Simulation summary

ScU$_3$Re$_8$ (space group P3m1, trigonal) | LDA (remark: doubtful: it includes the strain energy of another functional's geometry) | mixing energy relative to URe$_2$ and ScRe$_2$ in the P63/mmc structure: 57.00 meV per atom
Sc$_3$URe$_8$ (space group P3m1, trigonal) | HSE06 (remark: doubtful: it includes the strain energy of another functional's geometry) | mixing energy relative to URe$_2$ and ScRe$_2$ in the P63/mmc structure: -9.695 meV per atom